First-principles data

[r2SCAN+rVV10 on rev-vdW-DF2 geometries] bare (-111)-oriented monoclinic ZrO2 surface, ordered monolayer of the sulfonic acid C18H38O3S (R-SO3H → RSO3* + H*, R = octadecyl, H* on a surface anion), grafting density 2.25 molecules/nm², 1 per simulation cell (remark: not checked against measurements): average reaction energy per adsorbate (uncoated surface and gas as reference, negative = favourable) = -4.72 eV
[RPBE//rev-vdW-DF2] CCHCHCHCHCC_ads on molybdenum (110) (remark: the same calculation in rev-vdW-DF2 missed its lab check): formation energy relative to CH4(g) and H2(g) = 7.71 eV
[r2SCAN meta-GGA] hafnium oxide [Pca21], interstitial Sn (Sn(i)) diffusion, path: the lowest for long-range travel along one line, charge +4 (remark: depends on the cell's size; not checked against measurements): activation energy for migration = 2.59 eV, migration volume (positive if pressure raises the barrier) = -1.9 Å3, dE_m/dε for in-plane biaxial strain, (001) plane (ε > 0 in tension) = 54 meV/%, change in migration barrier per unit tensile strain, uniaxial stress along [100] = 19 meV/%
[r2SCAN-D4//ωB97X-D3(BJ)] gas-phase DEA reaction WFCl + e⁻ → WCl + F⁻ (remark: not checked against measurements; includes a large, rough spin-orbit shift; a ground state's spin is unsure): thermochemical onset at 0 K = 2.37 eV
[CCSD(T)//ωB97X-D3(BJ)] fragmentation of an isolated Si2H5(NiPr2) molecule into SiH2(NiPr2)⁻ and SiH3 upon electron attachment, parent molecule: (diisopropylamino)disilane (remark: not checked against measurements): thermochemical onset at 0 K = 2.01 eV
[PBEsol (partly with r2SCAN force constants) + T-matrix and Boltzmann transport] indium gallium zinc oxide [R3m], point defect As(In), ordered structure, charge state +2, phonon-carrier scattering neglected, directionally averaged (remark: the same calculation in r2SCAN missed its lab check on dopants that give free carriers; the defect's scattering is probably a little low; the real, disordered material conducts heat much less well): critical defect concentration for a 10% drop in κL at room temperature = 6.6e+19 per cm³
[PBEsol + Landauer transport] Σ31 (651)[-111] symmetric tilt grain boundary in fcc Ir (remark: the same calculation in r2SCAN missed its lab check): resistance-area product = 0.508 fΩ m², mean reflection coefficient for electrons = 50.8 %, ballistic Landauer conductance per unit area = 0.9996 ×10¹⁵ S/m²
[RPBE//rev-vdW-DF2] reaction Ta((CH3)3CN)(N(CH3)2)3(g) + 3 AlH3(N(CH3)3)(g) → Al3Ta(s) + (CH3)3CNH2(g) + 3 N(CH3)3(g) + 3 CH3NCH2(g) + 5 H2(g) (remark: this method missed its lab check, putting depositions too far uphill): ZPE-uncorrected reaction energy (electronic energies only) = 1.50 eV, free energy change of the reaction at 200 °C, 1 bar of each gas = -4.00 eV, free energy change of the reaction at 300 °C, 1 bar of each gas = -5.04 eV, free energy change of the reaction at 400 °C, 1 bar of each gas = -6.09 eV
[r2SCAN+rVV10] single W adatom on W(110) with 25% of the surface-layer atoms replaced by Zn (remark: the added element's arrangement is assumed): closest W separation at the diffusion saddle point (lowest-barrier hop) = 2.33 Å, adatom height at the transition state of the easiest hop, relative to the clean surface's outermost atom = 1.53 Å, q_Bader at the saddle point of the easiest hop = -0.09 e, absolute value of the Hirshfeld-projected spin moment on the adatom, easiest-hop TS = 0.54 μ_B
[ωB97M-V//ωB97X-D3(BJ)] gas-phase dissociation SnMe3(NSi2H6)⁻ → SnMe2(NSi2H6) + CH3⁻ (remark: not checked against measurements; the ion is at best metastable): dissociation energy at 0 K = 2.90 eV
[r2SCAN-D4//ωB97X-D3(BJ)] electron-induced dipolar dissociation (DD) of an isolated Cu(N2) molecule into [N2]⁺ and Cu⁻ (remark: not checked against measurements): thermochemical onset at 0 K = 14.34 eV
[RPBE] pseudomorphic Ag overlayer on Hf(0001) (remark: the same calculation in r2SCAN+rVV10 missed its lab check on wetting; the slab's magnetism may be an artefact): differential formation energy per atom of monolayer 1, unstrained bulk metal reference (wetting if negative) = -0.55 eV, layer-resolved formation energy per atom, ML 2, relative to unstrained bulk metal = 0.09 eV, layer-resolved formation energy per atom, ML 3, relative to unstrained bulk metal = 0.13 eV, surface energy change Δγ at 1 ML, with the film metal referenced to its bulk = -0.98 J/m2, monolayer binding energy per adatom, relative to atoms in vacuum, for the first ML (> 0 if bound) = 2.57 eV, ΔE_bury per atom (first ML beneath one substrate layer) = 1.02 eV